We ran HSE06 hybrid DFT on Y incorporated on the La sublattice next to an O monovacancy (Y_La–V_O) in A-type La2O3 (charge +1, spin 1/2, on the O site with 6 La at a mean 2.73 Å, about Cs symmetry) and found that its summed spin population Σρ(La) is 0.62 electrons, its summed spin population Σρ(O) is 0.28 electrons and its summed spin population Σρ(Y) is 0.11 electrons.